First-principles data

HISS run on V_O with added H near the a-HfO2/a-InGaZnO4 interface, 2.0 Å into the amorphous InGaZnO4 from interface 2 (remark: one site in one model; one charge is only metastable; the glass itself may hold the carrier; the passivant doesn't stay bonded at the defect; includes a wider rearrangement of the stack; its depth differs with its charge; the same calculation in HSE06 missed its lab check) finished: thermodynamic charge-state transition energy (+3/+2) measured from the valence band top of amorphous InGaZnO4 = 4.09 eV
TASK run on nitrogen on the oxygen site near the interface of a-Al2O3 on a-InGaZnO4, 0.2 Å into the amorphous InGaZnO4 from interface 1 (remark: one site in one model; includes a wider rearrangement of the stack; its depth differs with its charge; the same calculation in HSE06 missed its lab check) finished: thermodynamic charge-state transition energy (+5/+4) measured from the valence band top of amorphous InGaZnO4 = 1.43 eV, thermodynamic charge-state transition energy (+5/0) measured from the valence band top of amorphous InGaZnO4 = 1.33 eV, thermodynamic charge-state transition energy (+4/-1) measured from the valence band top of amorphous InGaZnO4 = 1.29 eV
r2SCAN run on V_O with added H near the a-SiO2/a-InGaZnO4 interface, 5.6 Å into the amorphous SiO2 from interface 2 (remark: one site in one model; the passivant doesn't stay bonded at the defect; the same calculation in HSE06 missed its lab check) finished: thermodynamic charge-state transition energy (+3/+1) measured from the valence band top of amorphous InGaZnO4 = 0.89 eV